- Si: the Si(001) surface with 1 C, 1 Si, 1 Sn and 2 H added, structure 854b0e: PBEsol energy difference ΔE with respect to the starting configuration -2.40 eV